{"formula": "RbCdP", "sg": "P4/nmm, no. 129", "xc": "LDA", "formation energy [eV/atom]": -0.38}
{"formula": "MgYSn2", "sg": "P4/mmm, no. 123", "xc": "r2SCAN-L", "formation energy [eV/atom]": -0.46}
{"formula": "Ti3GaB", "sg": "Cmcm, no. 63", "xc": "optB88-vdW", "remark": "doubtful: it includes the strain energy of another functional's geometry", "formation energy [eV/atom]": -0.45}
{"formula": "Bi3Sb3WO12", "sg": "R3, no. 146", "xc": "r²SCAN", "formation energy [eV/atom]": -1.55}
{"formula": "Ba3Mg2As4", "sg": "C2/m, no. 12", "xc": "GAM", "formation energy [eV/atom]": -0.56}
{"formula": "ordered Hg0.8Zn0.2S", "sg": "I-4m2, no. 119", "xc": "GGA-PBEsol", "formation energy [eV/atom]": -0.31}
{"formula": "Ta2MoIr", "sg": "P4/mmm, no. 123", "xc": "PET-OMat-S (machine-learned potential)", "formation energy [eV/atom]": -0.38}
{"formula": "CdHg2In3Sb3S3", "sg": "Cm, no. 8", "xc": "HSE", "remark": "doubtful: this method may have relaxed the cell to another structure than the given one", "formation energy [eV/atom]": -0.31}
{"formula": "CsRbS", "sg": "R-3m", "xc": "SCAN", "remark": "doubtful: it includes the strain energy of another functional's geometry", "formation energy [eV/atom]": -1.23}
{"formula": "Y3BiO7", "sg": "Cmcm, no. 63", "xc": "GGA-PBEsol", "formation energy [eV/atom]": -2.82}
{"formula": "Sr4Te2BrCl3", "sg": "Cm, no. 8", "xc": "optB88-vdW", "formation energy [eV/atom]": -2.38}
{"formula": "ordered Mg0.4Zn0.6O", "sg": "Cm, no. 8", "xc": "r²SCAN", "formation energy [eV/atom]": -2.11}
{"formula": "WMoRu3Ir3", "sg": "Amm2", "xc": "r2SCAN+SOC", "formation energy [eV/atom]": -0.28}
{"formula": "MnGa2O4", "sg": "P-3m1", "xc": "vdW-DF2", "remark": "not the ground state; doubtful: it includes the strain energy of another functional's geometry", "formation energy [eV/atom]": -1.86}
{"formula": "SnSi2Ge2O9", "sg": "C2", "xc": "HSE", "formation energy [eV/atom]": -2.09}
{"formula": "Ga2Al5As7", "sg": "R3m, no. 160", "xc": "PET-OMat-S+D3(BJ) (machine-learned potential)", "formation energy [eV/atom]": -0.38}
{"formula": "Sc4Y3N7", "sg": "R3m, no. 160", "xc": "vdW-DF3-opt2", "remark": "doubtful: it includes the strain energy of another functional's geometry", "formation energy [eV/atom]": -2.03}
{"formula": "Zr2TiGeO8", "sg": "Imm2, no. 44", "xc": "MACE-MPA-0 (machine-learned potential)", "formation energy [eV/atom]": -2.93}
{"formula": "Ti4MoCu3", "sg": "P4/mmm, no. 123", "xc": "HSE", "remark": "doubtful: it includes the strain energy of another functional's geometry", "formation energy [eV/atom]": -0.06}
{"formula": "LaPdGe", "sg": "I4_1md, no. 109", "xc": "optB86b-vdW", "remark": "doubtful: it includes the strain energy of another functional's geometry", "formation energy [eV/atom]": -0.95}
{"formula": "CaLa2Ir", "sg": "R-3m, no. 166", "xc": "MS-PBEl", "formation energy [eV/atom]": -0.41}
{"formula": "ordered MgS0.5Te0.5", "sg": "P3m1, no. 156", "xc": "PBEsol+D3", "formation energy [eV/atom]": -1.09}
{"formula": "potassium chromite", "sg": "Cmcm, no. 63", "xc": "GGA-PBEsol", "formation energy [eV/atom]": -1.81}
{"formula": "TlAlS2", "sg": "I4/mcm, no. 140", "xc": "r²SCAN", "formation energy [eV/atom]": -1.00}
{"formula": "CoRh2Pt", "sg": "I-4m2, no. 119", "xc": "LDA", "formation energy [eV/atom]": 0.01}
{"formula": "Fr2LaInI6", "sg": "Fm-3m, no. 225", "xc": "SOGGA11", "formation energy [eV/atom]": -1.28}
{"formula": "SrCuZn2Sn", "sg": "Imm2", "xc": "HSE", "formation energy [eV/atom]": -0.27}
{"formula": "Sc3TiIn4", "sg": "I4/mmm", "xc": "optB88-vdW", "remark": "doubtful: it includes the strain energy of another functional's geometry", "formation energy [eV/atom]": -0.35}
{"formula": "Hf3Te5Se", "sg": "R3, no. 146", "xc": "rMS-RPBEl", "remark": "doubtful: it includes the strain energy of another functional's geometry", "formation energy [eV/atom]": -0.89}
{"formula": "KLiZnTe2", "sg": "P3m1, no. 156", "xc": "vdW-DF3-opt2", "formation energy [eV/atom]": -0.85}
{"formula": "V5RuSi2", "sg": "P-4m2, no. 115", "xc": "r2SCAN+SOC", "formation energy [eV/atom]": -0.63}
{"formula": "NbZn2Al", "sg": "P4/mmm", "xc": "rMS-RPBEl", "formation energy [eV/atom]": -0.30}